crystal & symmetry & case & theory & remark & result \\
\hline
CaGe(PO4)2 & C2/c & at 600 K & DFT (r2SCAN) & - & phonon thermal conductivity (κ_ph) 2.4 W/mK; κ_lat without phonon-isotope scattering 2.4 W/mK; lattice thermal conductivity of a polycrystal with 100 nm grains 2.2 W/mK; phonon thermal diffusivity D_ph 0.78 mm²/s; heat capacity at constant volume (C_v) 3.09 MJ/(m³ K); anharmonic phonon line width in % of frequency (heat-capacity-weighted average) 4.1 \\
Ag2S2O7 & P-1 & holes & r2SCAN+SOC & The holes are so heavy that they may hop rather than move in bands, which the calculation assumes & S at carrier concentration 1e+18 cm⁻³ and T = 900 K 842 uV/K; S at carrier concentration 1e+19 cm⁻³ and T = 900 K 643 uV/K; S at carrier concentration 1e+20 cm⁻³ and T = 900 K 445 uV/K; S at carrier concentration 1e+21 cm⁻³ and T = 900 K 246 uV/K \\
rhombohedral BiGaO3 & R3c, no. 161 & hole transport & r2SCAN+SOC & - & max. power factor/τ (T = 300 K) 37 ×10¹⁰ W/(m K² s); max. power factor/τ (T = 600 K) 59 ×10¹⁰ W/(m K² s); max. power factor/τ (T = 900 K) 62 ×10¹⁰ W/(m K² s) \\
Sr2Cu(AsO4)2 & C2/m & - & DFT (r2SCAN) & without LO-TO splitting & top zone-centre optical mode 902 cm-1 \\
tetragonal AgInGeSe4 & I-4, no. 82 & - & r2SCAN+rVV10 and r2SCAN & - & stiffness coefficient c11 46.4 GPa; stiffness coefficient c12 18.1 GPa; stiffness coefficient c13 30.7 GPa; stiffness coefficient c33 44.4 GPa; stiffness coefficient c44 20.7 GPa; stiffness coefficient c66 13.5 GPa \\
rhombohedral La3SnO6 & R-3, no. 148 & electrons as charge carriers & HSE06+SOC & - & S at carrier concentration 1e+18 cm⁻³ and T = 900 K -738 uV/K; S at carrier concentration 1e+19 cm⁻³ and T = 900 K -539 uV/K; S at carrier concentration 1e+20 cm⁻³ and T = 900 K -340 uV/K; S at carrier concentration 1e+21 cm⁻³ and T = 900 K -130 uV/K \\
hexagonal SrBi2O6 & P6_3/mcm, no. 193 & - & DFT (r2SCAN) & - & static dielectric constant ε_0 10.5 \\
wolframite-type MgWO4 & - & hole transport & r2SCAN+SOC & - & S at carrier concentration 1e+18 cm⁻³ and T = 900 K 869 uV/K; S at carrier concentration 1e+19 cm⁻³ and T = 900 K 670 uV/K; S at carrier concentration 1e+20 cm⁻³ and T = 900 K 472 uV/K; S at carrier concentration 1e+21 cm⁻³ and T = 900 K 274 uV/K \\
rhombohedral InGaF6 & R-3, no. 148 & - & DFT (r2SCAN) & - & mean on-site interatomic force constant (IFC) for In 339 N/m; mean on-site interatomic force constant (IFC) for Ga 366 N/m; mean on-site interatomic force constant (IFC) for F 140 N/m \\
B19 MoRh & Pmma & at 300 K & DFT (r2SCAN) & - & frequency ω at which the normalized cumulative κ_L reaches 50% 142 cm-1; frequency ω at which the normalized cumulative κ_L reaches 90% 188 cm-1 \\
orthorhombic NiSO4 & Cmcm, no. 63 & at 600 kelvin & r2SCAN+U & - & lattice thermal conductivity along the a axis 6.3 W/mK; κ_ph ∥ b 4.6 W/mK; κ_L along c 4.7 W/mK \\
cubic Ca2OsH6 & Fm-3m, no. 225 & - & DFT (r2SCAN) & - & phonon free energy at 50 K 147 meV/atom; phonon free energy at 100 K 146 meV/atom; phonon free energy at 200 K 140 meV/atom; phonon free energy at 298 K 129 meV/atom; phonon free energy at 600 K 72 meV/atom; phonon free energy at 1000 K -48 meV/atom \\
rhombohedral RbNdO2 & R-3m, no. 166 & - & DFT (r2SCAN) & - & highest polar longitudinal optical phonon frequency 483 cm-1 \\
rhombohedral GaAlSb2 & R3m, no. 160 & electrons as charge carriers & HSE06+SOC & - & S at carrier concentration 1e+18 cm⁻³ and T = 600 K -328 uV/K; S at carrier concentration 1e+19 cm⁻³ and T = 600 K -194 uV/K; S at carrier concentration 1e+20 cm⁻³ and T = 600 K -130 uV/K \\
rhombohedral Li2WO4 & R-3, no. 148 & - & DFT (r2SCAN) & - & mean on-site interatomic force constant (IFC) for Li 71 N/m; mean on-site interatomic force constant (IFC) for W 1087 N/m; mean on-site interatomic force constant (IFC) for O 285 N/m \\
Ca2Pd2In & C2/c & - & DFT (r2SCAN) & - & TCR at 300 K 0.35 % per K; ρ(77 K) 3.9 uOhm cm; electrical resistivity ρ at 300 K of a 8 nm wire oriented along the most favourable of the three axes 40 uOhm cm; current-weighted carrier mean free path ℓ (300 K) 18 nm; τ_Drude (300 K) 28 fs; electronic heat conductivity λ_e at 300 K by the Wiedemann–Franz–Lorenz law 37 W/mK \\